Computed values

[HSE06-D3(BJ)//r2SCAN+rVV10] adsorbate-free amorphous InGaZnO₄, etch step Cl2(g) → Cl (on 1 O) + Cl (on 1 Zn) (Cl2 breaking its Cl-Cl bond), 1.16 nm² cell (remark: one patch of a glass that a learned potential made; the molecule's bond ends only stretched, and its full parting wasn't followed): calculated post-reaction thin-slab bandgap (products adsorbed, surface states included) = 3.05 eV
[HSE06-D3(BJ)//r2SCAN+rVV10] (2×1) Ge(100) with one bromine atom chemisorbed on each atom of the surface dimers, etch step (*Ge)GeBr3 + Cl2(g) → *GeCl + GeBr3Cl(g) (Cl2 breaking the last Ge-Ge back bond; once the site has reacted with 2 Br2), 1.28 nm² cell (remark: includes the strain of a crowded layer; its k-points omit Γ, so the gap may be too wide): calculated thin-slab bandgap (before the etch step, surface states included) = 1.45 eV, vacuum-referenced highest occupied eigenvalue of the slab prior to the step = -6.49 eV, vacuum-aligned LUMO level of the starting slab = -5.04 eV
[HSE06-D3(BJ)//r2SCAN+rVV10] α-cristobalite SiO2(101) with 4.9 single silanols per nm², reaction O-H* + BH3 → O-BH2* + H2 (first ligand exchange), 1.63 nm² cell: calculated electronic gap of the thin slab model with its surface states prior to the reaction step = 7.75 eV, position of the slab's highest filled level on the vacuum scale prior to the reaction step = -9.19 eV, E_LUMO − E_vac of the slab before reaction = -1.44 eV, calculated E_gap (thin slab, incl. surface states, TS) = 6.21 eV, calculated thin-slab Eg including surface states after reaction and desorption of any gaseous byproduct = 7.08 eV, post-reaction HOMO level of the slab relative to E_vac (any gaseous by-product removed) = -8.48 eV
[HSE06-D3(BJ)//r2SCAN+rVV10] β-Si3N4(0001) with 6.0 NH2 and 6.0 NH per nm², reaction Ga-N-H* + SiH2I2 → Ga-N-SiH2I* + HI (next cycle's ligand exchange; following N-H* + GaMe3 → N-GaMe2* + CH4 and then N-GaMe2* + NH3 → N-GaMe(NH2)* + CH4 and then N-GaMe(NH2)* + NH3 → N-Ga(NH2)2* + CH4; the grafted Ga is bonded to one N and one NH2 of the surface), 1.50 nm² cell: calculated electronic gap of the thin slab model with its surface states prior to the reaction step = 4.24 eV, position of the slab's highest filled level on the vacuum scale prior to the reaction step = -5.10 eV, E_LUMO − E_vac of the slab before reaction = -0.86 eV, calculated thin-slab Eg including surface states after reaction and desorption of any gaseous byproduct = 4.37 eV, post-reaction HOMO level of the slab relative to E_vac (any gaseous by-product removed) = -5.46 eV, lowest unoccupied energy level of the product slab with respect to vacuum, without any gaseous by-product = -1.09 eV
[HSE06-D3(BJ)//r2SCAN+rVV10] hydroxylated monoclinic HfO2(-111), with 2.3 terminal OH, 2.3 bridging OH and 2.3 H2O per nm², reaction O-H* + AlCl3 → O-AlCl2* + HCl (first ligand exchange), 1.31 nm² cell: calculated electronic gap of the thin slab model with its surface states prior to the reaction step = 5.85 eV, position of the slab's highest filled level on the vacuum scale prior to the reaction step = -7.28 eV, E_LUMO − E_vac of the slab before reaction = -1.43 eV
[r2SCAN+rVV10] Cl-terminated Si₀.₅Ge₀.₅(100)-(2×1) with one Cl per dimer atom, etch step H(g) → H (on the site's neighbour Si), with none of the surface's bonds parted (the first reaction of H• near the Si-Si back bond of (*Si)2SiCl2; once the site has reacted with 1 Cl2), near the site: one Si that starts bonded to Si at 2.33, Si at 2.35, Si at 2.35 and Ge at 2.41 Å, 1.22 nm² cell (remark: includes the strain of a crowded layer; its k-points omit Γ, so the gap may be too wide; one random arrangement of the alloy): calculated thin-slab bandgap (before the etch step, surface states included) = 1.42 eV, calculated post-reaction thin-slab bandgap (products adsorbed, surface states included) = 0.50 eV
[HSE06-D3(BJ)//r2SCAN+rVV10] fluorinated β-Ga2O3(010), with 2.9 terminal F and 8.7 bridging F per nm², etch step *GaF3 + *O + HF(g) + H2O(g) → *GaF3-F + *O-H + H2O(g) (HF splitting its H-F bond over GaF3 and O, with H2O as the proton's relay), 1.37 nm² cell (remark: the saddle covers only a later part of the step; the surface is metastable, as it has a lower form): calculated electronic gap of the thin slab model at the TS geometry, counting surface states = 4.56 eV
[HSE06-D3(BJ)//r2SCAN+rVV10] hydroxylated MgO (111) at a bridging-OH coverage of 13.1 per square nanometre, etch step *Mg + *OH + HCl(g) + H2O(g) → *Mg-Cl + H2O(g) + H2O(g) (HCl turning OH into H2O, with H2O as the proton's relay), 0.91 nm² cell (remark: the saddle covers only a later part of the step; the saddle may be that of another motion): calculated electronic gap of the thin slab model at the TS geometry, counting surface states = 3.81 eV